GaIn$_2$BN$_4$ (space group P3m1)
functional: PBE
hole mass (harmonic mean over directions): 0.286 m_e

Ga2AlP3 (space group I-4m2), at 4 GPa
functional: PBE
lattice constant a: 3.836 Å
lattice constant c: 16.25 Å
density: 3.603 g/cm³
mean distance to the nearest neighbour: 2.346 Å
shortest distance from Ga to its first shell of neighbours: 2.347 Å
longest distance from Ga to its first shell of neighbours: 2.351 Å

hafnium niobium oxide (HfNbO4) (space group P-4m2), biaxially strained by -1% in the (001) plane
functional: PBE
remark: doubtful: the average over energy may be far from the value at the Fermi level itself, and can even change the other way
density of states within about 0.2 eV of the Fermi level: 0.671 states/eV per atom

Pt$_2$PdNiSi$_4$ (space group Pm), uniaxial strain ∥ [001]: +2%
functional: PBE
density of states within about 0.2 eV of the Fermi level: 0.330 states/eV per atom
energy relative to the unstrained cell: 2.663 meV/atom
uniaxial stress, positive in tension: 2.768 GPa

NbNiSi (space group F$\bar{4}$3m), (111) biaxial strain, ε = -1.5%
functional: LDA
lattice constant a: 5.540 Å
density: 7.022 g/cm³
mean distance to the nearest neighbour: 2.385 Å
shortest distance from Si to its first shell of neighbours: 2.381 Å
longest distance from Si to its first shell of neighbours: 2.453 Å
strain normal to the (111) plane: 1.496 %

TaNbN (space group P4/nmm)
functional: PET-MAD-S 1.6 (machine-learned potential)
bulk modulus: 244 GPa

ordered Ga$_{0.5}$Al$_{0.5}$As (space group P3m1)
functional: GW (G₀W₀@PBE)
computed band gap: 1.78 eV

ScGa$_3$C$_3$ (space group P$\bar{6}$m2), fixed ScIn$_3$C$_3$ cell
functional: r2SCAN
remark: without LO-TO splitting
top optical phonon: 501 cm⁻¹